[DFT-r2SCAN] V3Mo2B6 (space group Cmmm): mean interband ε2 from 800 to 2500 nm = 43